Computed values

At the HISS+SOC level, a (110) film of YSi2 (about 8 Å thick, with Sc for the outermost Y) shows a calculated energy band gap of 0.00 eV.